DFT results

BiSb₃Se₄Te₂, 2D sheet, biaxial strain ε∥ = -1.6% by HSE06@PBE -> ionization energy 5.8 eV
OsRuAl₄ (C2/m, No. 12), [010], [100] shear strain component = +3.6% by DFT-PBE (remark: doubtful: so small a gap may close between the k-points) -> computed band gap 0.0 eV
NbCd₃ (Pm3̄m, No. 221) by DFT-PBEsol -> density of states within about 0.2 eV of the Fermi level 0.417 states/eV per atom, mean Fermi velocity 4.819 10⁵ m/s, shear modulus (Hill average) 55.94 GPa, Young's modulus (Hill average) 144.0 GPa, elastic constant C11 163.4 GPa, elastic constant C12 87.62 GPa
CaFe₄P₂ (P4₂/mnm, No. 136) by DFT-PBE -> largest spin moment on one atom 0.950 μB
GaAlNSb (Pmm2) by RPBE -> computed band gap 0.0 eV
Ni₃Pd₃Sn₂ (Pmm2, No. 25) by MACE-MPA-0 (machine-learned potential) -> lowest optical phonon at the zone centre (negative if imaginary) 88.47 cm⁻¹
GaSn₃ (Fm3̄m, No. 225) by DFT-PBE (remark: doubtful) -> mean Fermi velocity 9.229 10⁵ m/s
Ga₂Al₂SnO₈ (C2/m, No. 12), +3% [001] uniaxial strain, lateral dimensions fixed by revPBE -> computed band gap 1.9 eV